We ran DFT-PBEsol on substitutional gold (AuCu) in Cu (copper) (space group No. 225) (1 out of 27) (remark: doubtful: it includes the strain energy of another functional's geometry) and found that its substitutional energy is 0.01 eV.
We ran rev-vdW-DF2 on bromine at the sulfur position (BrS) (3-fold site) in PbS₂Zn (space group No. 160) (1 out of 14) and found that its substitutional energy is 0.14 eV.
When lead at the aluminum position (PbAl) (site 3 of 4) in kyanite (Al₂O₅Si) (space group No. 2) (1 out of 8) is calculated with MACE-MPA-0+D3(BJ) (machine-learned potential), the substitutional energy is 7.60 eV.
When gold at the copper position (AuCu) (site 2 of 2) in Al₈CdCu₃ (space group No. 65) (1 out of 6) is calculated with RPBE (remark: doubtful: it includes the strain energy of another functional's geometry), the substitutional energy is -0.76 eV.
When tantalum at the niobium position (TaNb) in C₂NbSi (space group No. 186) (1 out of 8) is calculated with DFT (r2SCAN) (remark: doubtful: it includes the strain energy of another functional's geometry), the substitutional energy is -0.12 eV.
We ran rSCAN on Bi substituting for Si in CoNi3Si8 (space group Pm-3m) (1 in 16) (remark: doubtful: it includes the strain energy of another functional's geometry) and found that its substitutional energy is 3.55 eV.
When hafnium at the titanium position (HfTi) in S₄SnTi (space group No. 10) (1 out of 4) is calculated with PBE+D3(BJ), the substitutional energy is -0.88 eV.
We ran PET-OMat-S (machine-learned potential) on Se substituting for P in zinc-blende GaP (space group F-43m) (1 in 16) and found that its substitutional energy is 0.02 eV.
We ran DFT-PBE on rhodium at the nickel position (RhNi) in Ni₂Y (space group No. 227) (1 out of 16) and found that its substitutional energy is -0.60 eV.
When aluminum at the molybdenum position (AlMo) in MoS₂Te₂W (space group No. 8) (1 out of 6) is calculated with r²SCAN+D3(BJ), the substitutional energy is 2.72 eV.
When Ag substituting for Mg in Mg2Al5 (space group I4/mmm) (1 in 10) is calculated with DFT-PBE (remark: doubtful: it includes the strain energy of another functional's geometry), the substitutional energy is -0.21 eV.
We ran r²SCAN+D3(BJ) on sulfur at the selenium position (SSe) (site 1 of 3) in nevskite (bismuth monoselenide) (1 out of 18) and found that its substitutional energy is 0.01 eV.
When phosphorus at the carbon position (PC) in CGe₂Si₃ (space group No. 119) (1 out of 5) is calculated with SevenNet-l3i5 (machine-learned potential), the substitutional energy is -1.71 eV.
We ran vdW-DF-C09 on In substituting for Ga (14-fold site) in Li2RhPtGa4 (space group R-3m) (under +2% of biaxial strain in the (0001) plane ({111} on the underlying cubic axes), 1 in 16) (remark: doubtful: it includes the strain energy of another functional's geometry) and found that its substitutional energy is 0.29 eV.
We ran DFT-PBE on molybdenum at the hafnium position (MoHf) (site 2 of 2) in ordered Hf₀.₇₅Ti₀.₂₅N (space group No. 2) (+1.5% (010) biaxial strain ({110} of the parent cubic lattice), 1 out of 12 replaced) (remark: doubtful) and found that its substitutional energy is 2.93 eV.
When Te substituting for S in galena (PbS) (space group Fm-3m) (1 in 16) is calculated with PET-OMat-S (machine-learned potential), the substitutional energy is 0.66 eV.
When nickel at the rhodium position (NiRh) (4-fold site) in As₄MgRh₆ (space group No. 187) (1 out of 18) is calculated with DFT-PBE (remark: doubtful: it includes the strain energy of another functional's geometry), the substitutional energy is 0.39 eV.
When sulfur at the chlorine position (SCl) in YOCl (yttrium oxide chloride) (space group No. 129) (doped at 1 in 8, biaxially strained by -1.5% in the (001) plane) is calculated with revTPSS (remark: doubtful: it includes the strain energy of another functional's geometry), the substitutional energy is 2.69 eV.
When boron at the carbon position (BC) in AlCTi₂ MAX phase (space group No. 194) (1 out of 8) is calculated with DFT-PBEsol, the substitutional energy is 1.55 eV.
When S substituting for Se in SbSeI (space group Pnma) (1 in 8) is calculated with optB88-vdW (remark: doubtful: it includes the strain energy of another functional's geometry), the substitutional energy is -0.24 eV.
We ran SevenNet-0 (machine-learned potential) on cobalt at the platinum position (CoPt) in L12 Pt₃Y (1 out of 24) and found that its substitutional energy is 1.27 eV.
When silicon at the arsenic position (SiAs) in ThCr2Si2-type As₂BaRu₂ (1 out of 10) is calculated with DFT-PBEsol (remark: doubtful: it includes the strain energy of another functional's geometry), the substitutional energy is 0.06 eV.
We ran PET-OMat-S (machine-learned potential) on P substituting for Ge (site 2 of 3) in Ge3Si7 (space group R3m) (1 in 9) and found that its substitutional energy is 0.09 eV.
When lead at the indium position (PbIn) (site 3 of 3) in ordered In₀.₇₅Ga₀.₂₅S (space group No. 156) (1 out of 12) is calculated with r²SCAN+rVV10 (remark: doubtful: it includes the strain energy of another functional's geometry), the substitutional energy is 1.76 eV.